First-principles data

NbPdSi (space group Pnma) by r²SCAN+rVV10 => bulk modulus B 214 GPa
CMoTa (space group P-3m1) by DFT (PBEsol) => bulk modulus B 281 GPa
Ba3H6O3Sc2 (space group R-3c) by r2SCAN meta-GGA => bulk modulus B 52 GPa
CaGe3La (space group Cmcm) by r2SCAN meta-GGA => bulk modulus B 61 GPa